Calculated properties

formula & symmetry & functional & remark & ΔE$_{mix}$ vs. P$\bar{4}$3m In$_{4}$Sb$_{3}$N and P$\bar{4}$3m Al$_{4}$Sb$_{3}$N [meV atom⁻¹] \\
\hline
Al2In2Sb3N & Cmm2 & DFT (PBEsol) & doubtful: the cell and its end members may not have kept one structure & -19.11 \\